We ran r²SCAN + T-matrix and Boltzmann transport on the point defect Mo$_{\mathrm{Si}}$ in silicon-I (net charge -1, 1 unpaired e⁻, 1E20 defects/cc, free-carrier scattering omitted) (remark: this method missed its lab check on dopants that give free carriers; leaves out scattering by the defect's spin or reorientation; sensitive to a small gap between the defect's levels) and found that its mode-averaged phonon-defect scattering rate at 1 THz with only the interatomic force constants (IFCs) perturbed is 0.13 ns⁻¹, its mode-averaged phonon-defect scattering rate at 1.5 THz with only the interatomic force constants (IFCs) perturbed is 0.66 ns⁻¹, its mode-averaged phonon-defect scattering rate at 2 THz with only the interatomic force constants (IFCs) perturbed is 2.1 ns⁻¹, its mode-averaged phonon-defect scattering rate at 3 THz with only the interatomic force constants (IFCs) perturbed is 24 ns⁻¹, its mode-averaged phonon-defect scattering rate at 4 THz with only the interatomic force constants (IFCs) perturbed is 150 ns⁻¹ and its mode-averaged phonon-defect scattering rate at 6 THz with only the interatomic force constants (IFCs) perturbed is 99 ns⁻¹.